DFT results

hybrid DFT (HSE06) gives LaYNb$_2$O$_8$ (#3) a computed bandgap of 4.88 eV.
hybrid DFT (HSE06) predicts that the (110) surface of zinc-blende ZnSe (F-43m) (12.0 Å film) has a computed bandgap of 2.89 eV. Experiment gives bulk ZnSe (F-43m) a band gap of 2.6 eV (0 K).
DFT (r2SCAN) predicts that a (1 0 0)-oriented surface of CaPd$_2$Si$_2$ (#139) (thickness t = 6.2 Å) has a computed bandgap of 0.00 eV.
DFT (PBEsol) gives a (0 0 1)-oriented surface of Au$_4$Ag (#71) (thickness t = 14.7 Å) a computed bandgap of 0.00 eV.